Calculated properties

TiZn3(0001) surface (P63/mmc), 8.5 Å thick / DFT-r2SCAN / average nearest-neighbor distance 2.625 Å / geometric slab thickness excluding atomic radii 6.529 Å / minimum atomic pair distance r_min 2.595 Å
MgHfZrZn (P4mm), (110) surface, 4.4 Å film / DFT-r2SCAN / average nearest-neighbor distance 2.794 Å / geometric slab thickness excluding atomic radii 2.300 Å / minimum atomic pair distance r_min 2.753 Å